## In5N2P3 [Imm2, #44]
PBEsol results
mean atomic volume: 20.8 Å³/atom

## ordered Sn0.5Ge0.5 [R3m, #160], +1% biaxial strain in the (0001) plane
GFN1-xTB (tight binding) results
energy relative to the unstrained structure: 1.686 meV/atom
mean biaxial stress (tension positive): 0.803 GPa

## ordered Al0.5Ga0.5N [P4/mmm, #123], -0.5% uniaxial strain along [110]
r2SCAN results
remark: without LO-TO splitting
top zone-centre optical mode: 672 cm-1

## KFeTi2O6 [P4/mmm, #123]
PET-OMat-S (machine-learned potential) results
mean atomic volume: 11.8 Å³/atom

## InAl4N5 [R3m]
SevenNet-0 (machine-learned potential) results
G_VRH: 87.12 GPa
Young's modulus (Voigt–Reuss–Hill average): 226.1 GPa
C11: 320.7 GPa
C12: 120.5 GPa
C13: 101.7 GPa
C33: 389.3 GPa

## YCuCoP2 [I-4m2, #119], -3% uniaxial strain along [001]
PBE results
lattice parameter a: 3.901 angstrom
unit-cell parameter c: 9.379 angstrom
ρ_calc: 6.362 g/cm³
average nearest-neighbor distance ⟨d_NN⟩: 2.427 angstrom
shortest center-to-vertex distance in the Y coordination polyhedron: 2.988 angstrom
distance from yttrium to the furthest atom in its first coordination sphere: 3.050 angstrom

## FeB-type TiSi [Pnma], -1.5% uniaxial strain along [010]
MACE-MPA-0 (machine-learned potential) results
remark: without LO-TO splitting
top zone-centre optical mode: 409 cm-1

## HfNbTi2O8 [Pmmm, #47]
SevenNet-0 (machine-learned potential) results
B_0: 209 GPa